| formula | space group | system | theory | remark | result |
|---|---|---|---|---|---|
| Al vacancy near the interface of SiO2 deposited on the polar faces of Al0.25Ga0.75N | - | 3.1 Å deep in Al0.25Ga0.75N, measured from interface 1 (metal-polar (0001) face of Al0.25Ga0.75N against SiO2), 4 N neighbours | DFT-r2SCAN | one site in one model; one charge is only metastable; the defect moves or rebonds away from this site; a broken-symmetry spin state; the same calculation in HSE06 missed its lab check | transition level above valence band of Al0.25Ga0.75N (+2/+1) -0.12 eV |
| bare (110)-oriented RuO2 surface | - | ordered monolayer of the phosphonic acid C4H11O3P (R-PO(OH)2 → RPO3H* + H*, R = butyl, H* on a surface anion), 3.4 molecules/nm², 2 per cell | rev-vdW-DF2 | this kind of calculation missed its lab check; r2SCAN+rVV10's magnetism here may be an artefact; such tilts were far too large; a proton has passed between the heads, so the equation gives their average form; without spin, though the layer may be magnetic | mean tilt of the tails from the surface normal 59.5 degrees |
| polar orthorhombic (Pca21) Hf0.5Zr0.5O2 | - | lattice-matched to the polar phase's (101) plane under +1% biaxial strain, own minimum-energy orientation, cation disorder from a single Hf16Zr16O64 SQS | HSE06 on r2SCAN+rVV10 geometries | not checked against measurements | highest filled level relative to the polar Pca21 film's (aligned at the anions) -0.02 eV; lowest empty level relative to the polar Pca21 film's (aligned at the anions) -0.03 eV |
| amorphous form of InGaZnO4 | - | O atom (bonded to 2 Ga and 1 Zn; 3.02 Å from the defect) at an O vacancy (charge +2; the missing O was bonded to 1 In, 1 Ga and 2 Zn; nearest metals Zn at 1.9 Å, Ga at 2.0 Å, Zn at 2.4 Å, In at 2.5 Å and Ga at 3.2 Å) | HSE06 on r2SCAN geometries | such values missed their lab check; a learned potential made the glass | quadrupole coupling C_Q of ¹⁷O 6.44 MHz |
| the product complex of the gas-phase ligand exchange VCl4 + BH3 → VHCl3 + BH2Cl | - | doublet | PBE0-D3(BJ)//ωB97X-D3(BJ) | not checked against measurements | enthalpy at 298 K relative to the separated reactants -78.1 kJ/mol |
| H transfer from adsorbed CH3CH2CH2 to the Si/Ti-terminated C54-TiSi2(131) surface (unit cell with a < b < c) to give CH3CHCH2* and H* | - | - | harmonic transition-state theory on rev-vdW-DF2 | this method missed its lab check on barriers | log10 of the forward rate constant in s⁻¹ (200 °C) 8.6; log10 of the forward rate constant in s⁻¹ (300 °C) 9.6; log10 of the forward rate constant in s⁻¹ (400 °C) 10.3; log10 of the backward rate constant in s⁻¹ (300 °C, per site at unit coverages) 10.3 |
| fluorite CaF2 | - | In interstitial migration, path: the lowest for long-range travel, charge +1 | DFT-r2SCAN | depends on the cell's size; not checked against measurements | migration barrier 1.67 eV |
| reaction Ru(EtCp)2* → Ru(cyclo[C(CH2CH2)CHCHCHCH])(EtCp)* + H* on Al/Ru-terminated RuAl(110) | - | - | rev-vdW-DF2 | - | C-H distance in the transition state (breaking bond) 1.61 Å; magnitude of the transition state's imaginary frequency (rigid slab) 769 cm-1; net Bader charge on the adsorbate in the transition state -0.33 e; zero-point correction to the forward barrier -0.16 eV |
| initially clean a-HfO2 carrying 7.5 HCl per square nanometre | - | recoil ejection of HfCl4 from the surface, recoil of 4.046 eV along the outward normal given to the entire HfCl4 group with the ligands it shares with neighbours, 2 Hf–Cl and 2 Cl–Hf surface bonds, Hf 2.09 Å beneath the top atom, cell area 1.19 nm², 0 K, one trajectory | r2SCAN molecular dynamics | may be off, as the trajectory didn't conserve energy well; a learned potential made the glass | kinetic energy of the HfCl4 along the normal (at 514.3 fs) 0.32 eV; kinetic energy of the HfCl4 along the normal (at 625.3 fs) 0.34 eV; kinetic energy of the HfCl4 along the normal (at 737.8 fs) 0.33 eV |
| dissociation of adsorbed H2O2 into 2 adsorbed OH on Mo(110) with 1.8 preadsorbed CH2CHCHCH2 per nm² | - | 1.12 nm² of surface per periodic cell | harmonic transition-state theory on r2SCAN+rVV10//rev-vdW-DF2 | the same calculation in rev-vdW-DF2 missed its lab check on clean surfaces' barriers; the layer has a lower arrangement that the search missed; a lower path, on which other bonds change too, may exist; no saddle, as the path falls straight to the products; may be too fast, as any rise to the separated fragments isn't counted; a reactant or product has no intact minimum | log10 of the backward rate constant in s⁻¹ (300 °C, per site at unit coverages) -35.6 |
| amorphous In-Zn oxide (In:Zn = 5:1) | - | Zn atom (neighbours O at 1.85, 1.86 and 1.94 Å; H at 1.75 Å; nearest metal In at 3.08 Å; 1.75 Å from the defect) at interstitial H (charge 0; as H on metal; nearest metals Zn at 1.8 Å, In at 2.2 Å, In at 2.8 Å, In at 3.0 Å and Zn at 3.1 Å) | DFT-r2SCAN | a learned potential made the glass; the structure isn't a minimum in HSE06; the isotropic part lacks core polarization; this form is never the stable one in HSE06 | isotropic ⁶⁷Zn hyperfine coupling -59.6 MHz; principal ⁶⁷Zn hyperfine value (smallest in size) -45.3 MHz; principal ⁶⁷Zn hyperfine value (middle in size) -55.2 MHz; principal ⁶⁷Zn hyperfine value (largest in size) -78.2 MHz |
| clean (111) surface of copper | - | O atom (bonded to C and Ge) of intact adsorbed Ge(OMe)4, coverage 1.14 × 10¹⁴ cm⁻² | r2SCAN ΔSCF on r2SCAN+rVV10 geometries | its lab check passed, but had no case like this; at best metastable, as a reacted form is lower; the hole is probably overscreened in this small cell | core-level O 1s binding energy (from the Fermi level, calibrated to one measured line) 531.06 eV |
| amorphous SiO2 with 4.1 OH/nm² | - | band of the symmetric Si-O stretch of OH bonded to Si (one mode per cell) at the reacting site after the step O-H* + SiMe3Cl → O-SiMe3* + HCl, cell covering 1.5 square nanometres | DFT-PBEsol | such values missed their lab check in r2SCAN+rVV10; one small patch, and a learned potential made the glass; the product may have lower forms | harmonic wavenumber 877 cm-1 |
| Ge(111) with a single hydrogen atom chemisorbed on each first-layer germanium atom | - | etch step (*Ge)SiCl3 + HF(g) + H2O(g) → *GeH + H2O(g) + SiCl3F(g) (HF breaking the last Si-Ge back bond, with H2O as the proton's relay), computational cell spanning 1.25 nm² in the surface plane | HSE06-D3(BJ)//r2SCAN+rVV10 | r2SCAN+rVV10 missed its lab check on barriers | activation barrier (from the adsorbed state) 1.83 eV; transition-state energy (relative to the separated reactants) 1.07 eV; reverse barrier (from the adsorbed products) 2.03 eV |
| amorphous Hf2Si2O5N2 network | - | reaction Hf-O + HBr → Hf-Br + H-O of one molecule with one Hf-O bond, at one 2.02 Å bond picked for a low transition state, with the attacked Hf bonded to 3 O and 2 N, and the leaving O to 1 Si and 1 Hf at an angle of 104° to the bond | rev-vdW-DF2 on r2SCAN+rVV10 geometries | barely checked against measurements; a learned potential made the glass; probably about 0.2 eV too low, to judge by coupled cluster on molecules; the search is unsure in glasses with a metal; the attacked bond doesn't fully break | transition-state energy (relative to the free gas and the empty glass) 0.68 eV; activation barrier (from the molecule's lowest state beside the bond) 0.14 eV |
| an extra La atom in amorphous SiO2 | - | charge +1, mean over cells | DFT-r2SCAN | a learned potential made the glass; an electronic state is unsure; a saddle is unconfirmed | strain energy of the glass (at the transition state of migration) 7.45 eV |
| beta-Si3N4 (0001) surface bearing 6.0 NH2 and 6.0 NH per nm² | - | etch step (*N)2(*NH)SiF + HF(g) + H2O(g) → (*N)(*NH)SiF2 + *NH + H2O(g) (HF breaking the Si-N back bond (to *N), with H2O as the proton's relay), simulation cell with a 1.50 nm² cross-section parallel to the surface | ωB97M-V//r2SCAN+rVV10 with a CCSD(T) cluster correction | not checked against measurements | co-adsorption energy of both molecules before reaction (negative if bound) -1.18 eV; reaction energy (from the separated reactants to the separated products) 0.16 eV; reaction energy (from the separated reactants to the adsorbed products, before desorption) -0.28 eV |
| interstitial hydrogen in amorphous indium aluminum zinc oxide (In:Al:Zn = 3:1:2) | - | sample #2, 154 atoms | HISS + transition-state theory with r2SCAN prefactors | a learned potential made the glass; the activation energy is too high, to judge by measurements on In-Ga-Zn oxides | log10 of the defect's diffusivity in cm²/s (charge +1, at 100 °C) -20.0; log10 of the defect's diffusivity in cm²/s (charge +1, at 200 °C) -16.0; log10 of the defect's diffusivity in cm²/s (charge +1, at 300 °C) -13.4; log10 of the defect's diffusivity in cm²/s (charge +1, at 400 °C) -11.5 |
| In-Ga-O in the amorphous phase (In:Ga at. ratio 1:2) | - | O atom (bonded to 1 In and 2 Ga; 3.24 Å from the defect) at interstitial H (charge -1; as H on metal; nearest metals Ga at 1.8 Å, In at 2.0 Å, In at 2.7 Å, Ga at 3.2 Å and In at 3.4 Å) | HSE06 on r2SCAN geometries | such values missed their lab check; a learned potential made the glass; usually not the lowest form at this charge | quadrupole coupling C_Q of ¹⁷O -5.38 MHz |
| reaction Cu(P(CH3)3)(acac)* → Cu(CH3C(O)CHC(CH2)O)(P(CH3)3)* + H* on Al-terminated θ-CuAl2(001) precovered with 2.7 CH3CH(CH2)CH3 per nm² | - | 1.83 nm² cell, acac: acetylacetonate | rev-vdW-DF2 | this method missed its lab check on clean surfaces' barriers; the surface itself rearranges; the layer rearranges into a higher form than its reference, and a lower one may exist; the search may have missed a lower arrangement of the layer | energy of the transition state relative to the gas-phase reactant -1.88 eV; energy of the transition state less that on the clean surface, both relative to the gas 0.09 eV |
| amorphous ZrO2 network | - | one triplet O2 molecule, guest in the most stable position of one cell, its centre 2.18 Å from the nearest atom of the empty glass, nearest guest–host pair O–O at 2.39 Å | rev-vdW-DF2 on r2SCAN+rVV10 geometries | not checked against measurements; a learned potential made the glass; the search can miss sites where the gas takes an electron or reacts | solution energy (from the free gas, negative if bound) 0.76 eV |
| zb-GaN:Zn,Sn with Zn on 4.17% and Sn on 4.17% of cation sites | - | zero pressure, one Ga44Zn2Sn2N48 SQS | r2SCAN+rVV10 | not checked against measurements | lattice constant a 4.512 Å |
| wurtzite GaN with Ca on 18.8% of the cation sites and compensating vacancies on 6.25% of the N sites | - | stress-free, one quasi-random Ga39Ca9N45 cell | DFT-r2SCAN | the same calculation in r2SCAN+rVV10 missed its lab check | optical permittivity perpendicular to c 6.04; optical permittivity along c 6.12 |
| cubic Rh | Fm-3m, no. 225 | [1-12]-oriented step edge on the (110) face, mean for Rh atoms coordinated by 7 atoms within 3.20 Å, non-reconstructed (13 11 -1) vicinal with single-height steps separating terraces of width 13.1 Å | DFT-PBEsol | - | outward displacement from the bulk site (normal to the vicinal surface) -0.12 Å; mean change in its bond lengths from the bulk -2.1 %; centre of its occupied d states (relative to the Fermi level) -2.39 eV |